First-principles data

crystal  space group  case  method  remark  result
calcite-type AlBO3  R-3c  P substituting for O, 4.17% P  HSE06@PBE  -  calculated widest band gap in the vicinity of the Fermi level 2.249 eV; calculated energy separation between the highest filled and lowest empty states 2.212 eV; total spin magnetic moment of the cell 1 μ_B; largest atomic spin magnetic moment 0.301 μ_B
Mg2ZnO3  P2/m  gold replacing zinc (Au_Zn), substitution level 1/8  PBEsol  -  calculated widest band gap in the vicinity of the Fermi level 0.789 eV; calculated energy separation between the highest filled and lowest empty states 0.221 eV
Li4Nb3Mn3Te2O16  Cm  -  PBEsol+U  not the ground state; doubtful  calculated widest band gap in the vicinity of the Fermi level 1.172 eV
Ga3Al5N3As5  Cm  -  HSEsol  doubtful: the step to a band edge, which was taken from another method's bands, may not hold here  calculated widest band gap in the vicinity of the Fermi level 0.270 eV; calculated energy separation between the highest filled and lowest empty states 0.270 eV